- the reaction cyclo[CH2CH2CHCHCH]* → CpH* + H* on Al-terminated Al3Ti(110): optB88-vdW//rev-vdW-DF2 (remark: the same calculation in rev-vdW-DF2 missed its lab check) activation barrier from the adsorbed reactant 1.05 eV
- amorphous InGaO_x (In/Ga = 3/1), In atom (bonded to 5 O; 3.51 Å from the defect) at interstitial H (charge -1; as H on metal; nearest metals In at 1.8 Å, In at 1.9 Å, Ga at 2.8 Å, Ga at 3.2 Å and In at 3.5 Å): LAK on r²SCAN geometries (remark: such values missed their lab check, which had only other elements; a learned potential made the glass; usually not the lowest form at this charge) quadrupole coupling C_Q of ¹¹⁵In -290 MHz